Task: estimate the DFT-HSE06 result for the C interstitial near the SiO₂/4H-SiC(11̄00) interface (2.4 Å into 4H-SiC from interface 1, bonded to 1 C + 2 Si at charge +2 and to 1 C + 3 Si at charge -2) (remark: one site in one model; its depth differs with its charge).
Answer: net spin moment, q = +2 0.00 μB, length of the shortest bond formed by the C atom, with C, in the +2 charge state 1.255 Å and IAO atomic charge of C for the defect in charge state +2 -0.30 e